PBE gives tetragonal CoCr2P in I-42m, no. 121 a net magnetization of 0.00 μ_B/atom.

HSEsol predicts that tetragonal SnLiNaS2 in P4/nmm, no. 129 has a net magnetization of 0.00 μ_B/atom.